[AMSET, without screening, in r2SCAN+U with spin-orbit coupling] CaCu2O4 (I41/a), temperature: 300, carriers: holes, doping: 19: AMSET-calculated hole mobility μh at 300 K = 4 cm2/V·s, S (AMSET, p = 10¹⁹ cm⁻³, T = 300 K) = 577 μV/K, AMSET power factor S²σ at optimal hole doping at 300 K = 7.8 μW/(cm K²)
[AMSET without the carriers' screening of phonons (r2SCAN's bands fitted to HSE06's, with spin-orbit coupling)] tetragonal AgHg2AlTe4 (I-42m, no. 121): AMSET-calculated hole mobility μh at 300 K = 36 cm2/V·s, AMSET power factor S²σ at optimal hole doping at 300 K = 7.0 μW/(cm K²), S (AMSET, p = 10¹⁹ cm⁻³, T = 300 K) = 288 μV/K, p-type zT_max at 300 K for an assumed κ_lat = 0.18, AMSET-calculated p-type mobility at 300 K along the axis with the second-highest mobility = 34 cm2/V·s, Fröhlich scattering rate for holes in the pristine material at 300 K = 85.0 per ps